At the DD-PBE0 on HSE06 geometries level, Hf on Ga's site in zinc-blende GaP (space group F-43m) (charge 0, spin 1/2, about D2 symmetry, nucleus: P with 3 Ga at 2.35 to 2.36 Å and 1 Hf at 2.49 Å, 2.49 Å from the atom with the most spin, mean of 4 alike) (remark: the isotropic part lacks core polarization) shows a ³¹P isotropic hyperfine interaction a_iso of -41.2 MHz and a ³¹P anisotropic hyperfine coupling constant b (A∥ = a + 2b) of 1.41 MHz.

At the r2SCAN on HSE06 geometries level, the H_i–V_P complex in zinc-blende InP (space group F-43m) (charge +1, spin 1/2, about Cs symmetry, nucleus: P with 4 In at 2.55 to 2.60 Å, 2.6 Å from the atom with the most spin) (remark: this charge is never the stable one; the isotropic part lacks core polarization) shows a ³¹P isotropic hyperfine interaction a_iso of 102 MHz and a ³¹P anisotropic hyperfine coupling constant b (A∥ = a + 2b) of 13.4 MHz.